Formula & Case & Functional & Remark & Segregation energy relative to the most stable site in bulk Cu (negative = favourable) [eV] \\
\hline
C diffusion along the Σ19 (331)[1-10] symmetric tilt grain boundary in fcc Cu & - & DFT (r2SCAN) & this method missed its lab check & -0.95 \\
P diffusing along the Cu(111)/TiN(111) CSL interface (N termination) & matched at 4:3 surface cells, rotated by 30°, TiN strained by -2.4% and -2.4% & DFT-PBEsol & the same calculation in r2SCAN missed its lab check; an idealized interface & -0.35 \\
Pt diffusion along the coincidence interface of Cu(111) with bcc Ta(110) & matched at 14:10 surface cells, rotated by 10.2°, Ta strained by 3.1% and -2.7% & DFT (r2SCAN) & this method missed its lab check; an idealized interface & -0.73 \\
Mn diffusion along the coincidence interface of Cu(111) with two sheets of 2H-MoS2 & matched at 19:12 surface cells, rotated by 6.6°, MoS2 strained by -0.2% and -0.2% & r2SCAN+rVV10 & the same calculation in r2SCAN missed its lab check; an idealized interface & -0.05 \\
Sn diffusion along the coincidence interface of Cu(111) with Ta-terminated trigonal Ta2N(0001) & matched at 13:9 surface cells, rotated by 13.9°, Ta2N strained by -1.2% and -1.2% & DFT-PBEsol & the same calculation in r2SCAN missed its lab check; an idealized interface & -0.34 \\
interphase-boundary diffusion of Ag along coincidence-matched Cu(111)/β-Si$_3$N$_4$(0001) & matched at 9:1 surface cells, rotated by 0°, Si3N4 strained by -0.3% and -0.3% & DFT-PBEsol & the same calculation in r2SCAN missed its lab check; an idealized interface & -0.27 \\
interfacial diffusion of N at the Cu(111)/Ru(0001) coincidence interface & matched at 13:12 surface cells, rotated by 16.1°, Ru strained by -2.7% and -2.7% & DFT (r2SCAN) & this method missed its lab check; an idealized interface; metastable, as the host can rebuild around the defect & -1.71 \\
Mn diffusion along the coincidence interface of Cu(111) with Al-terminated wurtzite AlN(0001) & matched at 13:9 surface cells, rotated by 13.9°, AlN strained by -2.2% and -2.2% & DFT-PBEsol & the same calculation in r2SCAN missed its lab check; an idealized interface & -0.05 \\